DFT results

GGA-PBEsol predicts that Al3Ga3P2Sb4 in P3m1, no. 156 has a heat of formation of -0.1 eV per atom.
BLYP gives Ti6CSb2 in P-62m (remark: doubtful: it includes the strain energy of another functional's geometry) a heat of formation of -0.4 eV per atom.
GGA-PBEsol gives NbScV4 in F-43m, no. 216 a cell volume per atom of 15 Å3/atom.
LAK predicts that STeY2 in P6_3/mmc, no. 194 has a cell volume per atom of 26 Å3/atom.